DFT results

* F (CN = 3) in HfO2 (t = 2 nm) on a SiO2 IL (tIL = 1.43 nm, dipole = −0.2 V): HSE06 trap levels in multiphonon rate equations with Poisson's equation log10 of the threshold drift in mV -0.709